DFT results

When CH3CHOH adsorbed on Mo(110) precovered with 4.5 N(CH3)2 per nm² (1.12 nm² cell) is calculated with r2SCAN+rVV10//rev-vdW-DF2 (remark: the same calculation in rev-vdW-DF2 missed its lab check on clean surfaces; the layer rearranges into a higher form than its reference, and a lower one may exist), the energy of formation from CH4(g), H2O(g) and H2(g) is 1.88 eV and the ΔΔE_ads vs. clean surface (positive = weaker binding) is 0.84 eV. We ran r2SCAN+rVV10//rev-vdW-DF2 on CH3CHOH adsorbed on Ru(0001) precovered with 0.6 cymene per nm² (1.59 nm² cell, cymene: p-cymene) (remark: the same calculation in rev-vdW-DF2 missed its lab check on clean surfaces) and found that its energy of formation from CH4(g), H2O(g) and H2(g) is 1.39 eV. We ran rev-vdW-DF2 on Hf(HN(CH3)2)(N(CH3)2)CpN adsorbed on Hf/N-terminated HfN(100) (remark: this method missed its lab check; some starts fell apart, so it may be short-lived) and found that its formation energy (reference phases: Hf(s), CH4(g), NH3(g), H2(g)) is 4.62 eV. We ran optB88-vdW//rev-vdW-DF2 on atomic H adsorbed on Ir(211) precovered with 9.1 H per nm² (1.09 nm² cell) (remark: the same calculation in rev-vdW-DF2 missed its lab check on clean surfaces) and found that its formation energy E_f with respect to gaseous H2 is -0.37 eV and its ΔΔE_ads vs. clean surface (positive = weaker binding) is 0.34 eV. We ran rev-vdW-DF2 on AlH2 adsorbate on NiAl(100), Al-terminated (remark: this method missed its lab check) and found that its formation energy with respect to solid Al and gas-phase H2 is -0.99 eV. We ran HISS on O_i near the a-Al2O3/a-In3GaZn2O8 interface (2.2 Å into the amorphous Al2O3 from interface 1, bonded to 1 Al + 1 In + 1 O at charge +2, bonded to 2 Al + 1 In at charge -2, Fermi level at the VBM of amorphous In3GaZn2O8, against O2 molecules) (remark: one site in one model; not checked against measurements) and found that its defect formation energy in charge state +2 is -0.70 eV, its defect formation energy in charge state +1 is -0.25 eV and its defect formation energy in charge state 0 is 1.37 eV. We ran r2SCAN+rVV10//rev-vdW-DF2 on CH3CH2CH2C on the Al/Ru-terminated (110) surface of RuAl (remark: the same calculation in rev-vdW-DF2 missed its lab check; the slab's lower magnetic state isn't used) and found that its formation energy referenced to gas-phase CH4 and H2 is 2.26 eV. We ran RPBE//rev-vdW-DF2 on CHCHO adsorbed on the Rh(100) surface (remark: the same calculation in rev-vdW-DF2 missed its lab check) and found that its energy of formation from CH4(g), H2O(g) and H2(g) is 2.93 eV.